r2SCAN with hybrid band edges gives the interface between a-Hf2P2O9 and GaN (remark: a learned potential made the glass) a valence band discontinuity (barrier for holes) of 1.75 eV.

In experiments on the interface of GaN with TiO2, the valence band offset is 0.09 eV (GaN's edge is the higher, oxidised Ti film, XPS). r2SCAN with hybrid band edges predicts that the interface between a-TiO2 and GaN (remark: a learned potential made the glass) has a valence band discontinuity (barrier for holes) of 0.924 eV.

r2SCAN with HSE06 band edges gives the CoPt/a-SiO2 interface (remark: a learned potential made the glass; doubtful) a hole injection barrier of 4.41 eV.

r2SCAN+rVV10 with HSE06 band edges predicts that P-6m2 WN(0001) on Pnma BiF3(100) (remark: this method failed a lab check: a barrier's change between two metals on one substrate) has a hole injection barrier of 4.15 eV.

r2SCAN+rVV10 with HSE06 band edges predicts that ML BiOCl on a TaSe2 electrode (remark: this method failed a lab check: a barrier's change between two contacts, against spectra) has a hole injection barrier of 2.63 eV.

r2SCAN with HSE06 band edges gives the InPt/a-Al2O3 interface (remark: a learned potential made the glass; doubtful) a hole injection barrier of 4.11 eV.

r2SCAN with HSE06 band edges predicts that the PtRe/a-SiO2 interface (remark: a learned potential made the glass; doubtful) has a hole injection barrier of 4.58 eV.

r2SCAN+rVV10 with HSE06 band edges gives Fm-3m Pt(111) on Pnma BiF3(100) (remark: this method failed a lab check: a barrier's change between two metals on one substrate) a hole injection barrier of 3.27 eV.